Calculated properties

Formula	Space group	Functional	Result
rhombohedral lithium lead tin chloride (Li<sub>2</sub>PbSnCl<sub>6</sub>)	#146	r2SCAN+rVV10	principal component of the electric field gradient at the lead site -7.10 ×10²¹ V/m²; (V<sub>xx</sub> − V<sub>yy</sub>)/V<sub>zz</sub> at the Pb site 0.00; principal component of the electric field gradient at the tin site -6.62 ×10²¹ V/m²; (V<sub>xx</sub> − V<sub>yy</sub>)/V<sub>zz</sub> at the Sn site 0.00
rhombohedral strontium rhodium antimonide (SrRh<sub>2</sub>Sb)	#166	DFT (r2SCAN)	Fermi-level DOS projected onto Sr 4d orbitals (per eV per Sr atom) 0.23; Fermi-level DOS projected onto Rh 4d orbitals (per eV per Rh atom) 0.54; Fermi-level DOS projected onto Sb 5s orbitals (per eV per Sb atom) 0.021; Fermi-level DOS projected onto Sb 5p orbitals (per eV per Sb atom) 0.40